Computed values

the gas-phase protolysis Ru(EtCp)2 + HI → Ru(EtCp)I + EtCpH, EtCpH: 1-ethylcyclopentadiene by ωB97X-D3(BJ) -> reaction entropy at 298 K and 1 bar 76.9 J/(mol K), zero-point contribution to the reaction enthalpy 8.4 kJ/mol
lone indium (In) atom on free-standing monolayer h-BN with a six-atom vacancy (one ring) singly H-terminated at each of 6 rim atoms by rev-vdW-DF2 on r2SCAN+rVV10 geometries (remark: not checked against measurements) -> barrier to pass through the sheet from where it lands 1.42 eV
chlorine-passivated Si(100)-2×1 surface with a single Cl on every dimer atom, C atom (in C2H5; bonded to 2 H and C, and to Si of the surface) of reacted GaEt3 (split into C4H10ClGa (with Cl from the slab, with no bond to the surface) and C2H5 (on Si)), 0.85 nm⁻² coverage by r2SCAN ΔSCF on r2SCAN+rVV10 geometries (remark: not checked against measurements; other products may be lower) -> core-level C 1s binding-energy shift (relative to C bonded to 2 H, C and Ga in gaseous GaEt3) -0.31 eV, initial-state part of the C 1s shift (relative to C bonded to 2 H, C and Ga in gaseous GaEt3) 1.35 eV, final-state (screening) part of the C 1s shift (relative to C bonded to 2 H, C and Ga in gaseous GaEt3) -1.66 eV
hexagonal rhodium monoboride, geometry optimized at the r²SCAN level by PBEsol + Boltzmann transport with a constant mean free path (remark: the same calculation in r2SCAN missed its lab check) -> apparent carrier density from the size of the mean Hall coefficient at 295 K 5.76 ×10²² cm⁻³, Hall mobility at 295 K per nm of mean free path 0.604 cm²/(V s)
the reaction Sc(CH3CH(CH2)CH3)I2* + H* → ScI2* + CH3CH(CH3)CH3* on Al/Sc-terminated Al3Sc(111) by rev-vdW-DF2 (remark: this method puts whole depositions too far uphill) -> reaction energy (each species adsorbed separately) 0.09 eV
initially bare bixbyite In2O3(111), after replacing 0.6 O per nm² by S, reaction O(surface) + 1/2 S2(g) → S(surface) + 1/2 O2(g), 1.78 nm² cell by HSE06//r2SCAN+rVV10 (remark: not checked against measurements) -> mean reaction energy (from zero up to this coverage) 0.19 eV
the gas-phase ion-pair formation e⁻ + Sn(O)Me → SnO⁻ + CH3⁺ + e⁻ by PBE0-D3(BJ)//ωB97X-D3(BJ) (remark: not checked against measurements) -> thermochemical threshold energy at 0 K 9.99 eV
gas-phase DEA reaction WF3 + e⁻ → WF2 + F⁻ by B2GP-PLYP-D3(BJ)//ωB97X-D3(BJ) (remark: not checked against measurements; a ground state's spin is unsure) -> thermochemical threshold energy at 0 K 1.86 eV
wurtzite GaN with 58.3% Sc on the cation sublattice, unstressed, one Sc28Ga20N48 SQS, uniform polarity inversion across the flat-layer hexagonal state by DFT-r2SCAN (remark: not checked against measurements) -> switching barrier 40.6 meV per formula unit, energy of the reversed state relative to the start, with the dopants left in place 2.8 meV per formula unit
gaseous GaMe2(NCMe), name: (acetonitrile)dimethylgallium by ωB97M-V//ωB97X-D3(BJ) (remark: not checked against measurements) -> adiabatic electron affinity (the anion is in loosely held pieces) 1.09 eV
aqueous conversion of [Cu(H2PO2)(H2O)5]⁺ (octahedral, doublet, ligand bound by 1 O) to [Cu(H2PO2)(H2O)4]⁺ (square pyramidal, doublet, ligand bound by 1 O), balanced by liquid water; ligand, in any protonation state: hypophosphite by LC-ωPBE-D3(BJ)/SMD//B3LYP-D4 with no outer waters (remark: not checked against measurements) -> standard Gibbs energy change at 25 °C -2.5 kJ/mol
CH3C(CH)OH(a) → CH2C(CH)OH(a) + H(a) on the Pt(111) facet by RPBE//rev-vdW-DF2 (remark: not checked against measurements) -> reaction energy (each species adsorbed separately) 0.18 eV
ionizing electron–GeO(OH)2 collision in the gas phase that yields the GeO(OH) cation, a neutral OH fragment and 2 free electrons by B2GP-PLYP-D3(BJ)//ωB97X-D3(BJ) (remark: not checked against measurements) -> thermochemical threshold energy at 0 K 13.15 eV
hexagonal ZnO (P63mc) with Mg substituting for 6.25% of the Zn atoms (2.6×10²¹ cm⁻³), neutral dopants in a periodic supercell, undoped r2SCAN lattice parameters, without SOC by LAK on r2SCAN geometries (remark: not checked against measurements) -> dopant scattering potential for electrons (rms matrix element times cell volume, between states 0.60 Å⁻¹ apart and 1.05 eV from the band edge) 24 eV Å³
amorphous InGaZnO4 quenched at 270 K/ps, O atom (bonded to 3 In and 1 Ga; 2.59 Å from the defect) at an O vacancy (charge 0; the missing O was bonded to 2 In, 1 Ga and 1 Zn; nearest metals Zn at 1.8 Å, In at 1.9 Å, In at 2.7 Å, Ga at 3.3 Å and Ga at 3.5 Å) by HSE06 on r2SCAN geometries (remark: such values missed their lab check; a learned potential made the glass; includes a lasting rearrangement of the glass) -> quadrupole coupling C_Q of ¹⁷O 2.82 MHz
amorphous Al2O3/amorphous InGaZn4O7 heterostructure, O atom (bonded to 1 H at 0.98 Å and 2 Zn at 1.93 to 1.97 Å; bonded to the added H; 1.2 Å into the amorphous InGaZn4O7 from the interface) at Si on Zn's site with added H (charge +1; 2.6 Å into the amorphous InGaZn4O7 from the interface) in a stack by PBEsol ΔSCF on HSE06 geometries (remark: atoms' shifts narrowly missed their lab check; one small model of the interface; includes a wider rearrangement of the stack) -> core-level O 1s binding-energy shift (relative to the mean line inside the amorphous InGaZn4O7 without the defect) 1.16 eV, initial-state part of the O 1s shift (relative to the mean line inside the amorphous InGaZn4O7 without the defect) 0.28 eV, final-state (screening) part of the O 1s shift (relative to the mean line inside the amorphous InGaZn4O7 without the defect) 0.88 eV